N2OSi2 (Cmc2_1, No. 36), substitutional Ge impurity at the Si site, charge -2, atom: O with 1 Si at 1.60 Å and 1 Ge at 1.83 Å, 1.8 Å from the defect | r²SCAN ΔSCF (remark: such values missed their lab check; metastable, as the same atoms form a lower defect) | core-level O 1s binding-energy shift (relative to the perfect crystal): -2.96 eV | initial-state part of the O 1s shift (relative to the perfect crystal): -2.33 eV | final-state (screening) part of the O 1s shift (relative to the perfect crystal): -0.63 eV
amorphous phase of In-Ga-Zn-O with 5:1:6 cation stoichiometry, O atom (bonded to 2 In and 1 Ga; 3.31 Å from the defect) at interstitial H (charge +1; as a hydroxyl; nearest metals In at 2.4 Å, Zn at 2.5 Å, In at 2.6 Å, In at 2.7 Å and In at 3.0 Å) | r²SCAN (remark: not checked against measurements; a learned potential made the glass; without the cell's charged background, about 0.2 eV higher per unit of positive charge; with the core hole its sign may differ) | initial-state O 1s binding-energy shift (relative to its element's mean in the defect-free film): 0.20 eV | initial-state O 1s binding-energy shift (relative to the same atom without the defect): 0.15 eV
the reaction CH2CCH2O* → CHCCH2O* + H* on Co(0001) | harmonic transition-state theory on r²SCAN+rVV10//rev-vdW-DF2 (remark: the same calculation in rev-vdW-DF2 missed its lab check on barriers) | log10 of the forward rate constant in s⁻¹ (200 °C): 9.6 | log10 of the forward rate constant in s⁻¹ (300 °C): 10.1 | log10 of the forward rate constant in s⁻¹ (400 °C): 10.6 | log10 of the backward rate constant in s⁻¹ (300 °C, per site at unit coverages): 2.7
AlSb (F-43m) with Si on 3.12% of the Sb sites (5.4×10²⁰ cm⁻³), periodic array of neutral dopants, at the undoped r2SCAN+rVV10 lattice, no spin-orbit coupling | TASK on r²SCAN geometries (remark: not checked against measurements) | Fermi level below the valence band edge (undoped host with as many holes in rigid bands): 0.181 eV | density of states at the Fermi level (undoped host with as many holes in rigid bands): 4.5e+21 per eV per cm³
Ti2AlC (P63/mmc), In migration by the vacancy mechanism, on Al's site, paired with a vacancy of Al | r²SCAN (remark: this method missed its lab check; diffusion in real samples may be far faster) | activation energy of diffusion with equilibrium vacancies (against bulk Al): 3.81 eV
amorphous In-Zn oxide (In:Zn = 1:2), O atom (bonded to 2 In and 2 Zn; 3.05 Å from the defect) at interstitial H (charge +1; as a hydroxyl; nearest metals Zn at 2.3 Å, Zn at 2.4 Å, Zn at 2.6 Å, Zn at 2.6 Å and Zn at 2.6 Å) | r²SCAN (remark: not checked against measurements; a learned potential made the glass; without the cell's charged background, about 0.2 eV higher per unit of positive charge; with the core hole its sign may differ) | initial-state O 1s binding-energy shift (relative to its element's mean in the defect-free film): 0.16 eV | initial-state O 1s binding-energy shift (relative to the same atom without the defect): 0.10 eV
ligand-exchange pathway from VOCl3 + SiH2Cl2 to VH(O)Cl2 + SiHCl3 in the gas phase | PW6B95-D3(BJ)//ωB97X-D3(BJ) (remark: not checked against measurements) | reaction enthalpy at 298 K: 40.4 kJ/mol
C (Fd-3m), N on C's site, net spin 0 μB at charge +1 and 1 μB at charge 0 | HISS (remark: such values missed their lab check) | relaxation energy (charge +1, from the geometry of charge 0): 1.52 eV | Huang Rhys factor (charge +1, from the geometry of charge 0): 15 | effective phonon energy (charge +1, along the +1/0 configuration coordinate): 104 meV | relaxation energy (charge 0, from the geometry of charge +1): 1.74 eV | Huang Rhys factor (charge 0, from the geometry of charge +1): 20 | effective phonon energy (charge 0, along the +1/0 configuration coordinate): 88 meV